## BN (space group F-43m), vacancy of B next to interstitial H, charge -1, spin 1/2, about Cs symmetry, nucleus: B with 4 N at 1.52 to 1.58 Å, 1.52 Å from the atom with the most spin
PBEsol on HSE06 geometries results
a_iso(¹¹B): -11.8 MHz
A_dip(¹¹B) (A∥ = A_iso + 2A_dip): 1.85 MHz
e²qQ/h for ¹¹B: 0.47 MHz
Voronoi spin population of the atom: -0.003 electrons